DFT results

compound	symmetry	case	theory	result
TaNi₂Sn	Fm3̄m, #225	-	LDA	formation energy -0.24 eV/atom
VBiO5	C2/c	+0.75% biaxial strain in the (001) plane	GGA-PBEsol	volume 16.0 Å³/atom